With r²SCAN, we obtain for NdRhCuGe2 in Cmme (remark: 4f moments left out) a magnetic moment of 0.00 μB/atom. With r²SCAN+rVV10, we obtain for KCuO in I4/mmm a magnetic moment of 0.00 μB/atom. With r²SCAN+rVV10, we obtain for Ba2Cu2ThTe5 in Cm a magnetic moment of 0.00 μB/atom. With GGA-PBE, we obtain for Li5Pt2 in Cmmm a magnetic moment of 0.00 μB/atom. With r²SCAN, we obtain for LaCo2B2 in I4/mmm a magnetic moment of 0.00 μB/atom. Calculations on TmNiIn in P-62m with r²SCAN (remark: 4f moments left out) yield a magnetic moment of 0.00 μB/atom. With r²SCAN+rVV10, we obtain for Bi2O2Te in I4/mmm a magnetic moment of 0.00 μB/atom. Calculations on Cs2NaSbCl6 double perovskite with r²SCAN+rVV10 yield a magnetic moment of 0.00 μB/atom.